Simulation summary

Task: estimate the hybrid DFT (HSE06) result for N on O's site next to a vacancy of O in HfO2 (space group Pca21) (in the lowest form on its migration path) (remark: a rival form or path lies close; not checked against measurements).
Answer: minimum eigenvalue of the elastic dipole tensor P(q = +1), electron chemical potential at the VBM (positive for a defect that expands the host) -5.4 eV, middle of the three eigenvalues of the elastic dipole P, charge state q = +1, Fermi level pinned at the VBM, P > 0 for expansion 3.4 eV and elastic dipole tensor, max. principal value (q = +1, EF at VBM, > 0 for expansion) 7.1 eV